With r2SCAN+D3(BJ), we obtain for a sheet of Hf3TaSe8 an electron work function of 5.00 eV.
Calculations on the (110) surface of Fe6Co (I4/mmm) (9.9 Å film) with r2SCAN yield an electron work function of 4.94 eV.
Calculations on the Sc5PdGa4 (110) surface (P4/mmm) (9.4 Å thick film) with r2SCAN yield an electron work function of 3.82 eV.
Calculations on the Co3Zn (10-10) surface (R-3m) (6.5 Å thick film) with HSEsol yield an electron work function of 4.36 eV.
Calculations on the (001) surface of Ag4Cu (P4/nmm) (19.1 Å film) with AM05 yield an electron work function of 4.09 eV.
Calculations on an isolated sheet of YInSe3 (P3m1) (3L) with rVV10 (remark: doubtful) yield an electron work function of 6.87 eV.
Calculations on the (11-20) surface of Co4Cu3 (R-3m) (3.7 Å film) with r2SCAN yield an electron work function of 4.35 eV.
Calculations on a (100) film of PdAg3 (about 12 Å thick ({0001} on the underlying hexagonal axes)) with MS1 yield an electron work function of 4.55 eV.
Calculations on the Ni5Si (10-10) surface (P-62m) (3.7 Å thick film) with r2SCAN yield an electron work function of 4.20 eV.
Calculations on the Nb2Rh (101) surface (I4/mcm) (10.0 Å thick film) with vdW-DF-C09 yield an electron work function of 4.04 eV.
With HSE12s, we obtain for the FePd2Au (110) surface (P4/mmm) (5.9 Å thick film) (remark: doubtful) an electron work function of 4.66 eV.
With WC, we obtain for the LaNiAgSi2 (100) surface (P4/nmm) (8.3 Å thick film) an electron work function of 3.68 eV.
Calculations on the LaRu2P2 (101) surface (I4/mmm) (7.5 Å thick film) with PBEsol yield an electron work function of 4.71 eV.
With r2SCAN+rVV10, we obtain for the Y3Co (001) surface (Pnma) (9.3 Å thick film) an electron work function of 3.44 eV.
Calculations on the AgCu6 (11-20) surface (R-3) (10.2 Å thick film) with r2SCAN yield an electron work function of 4.46 eV.
Calculations on the BaYPt2 (110) surface (P4/mmm) (7.5 Å thick film) with HSE06 yield an electron work function of 2.56 eV.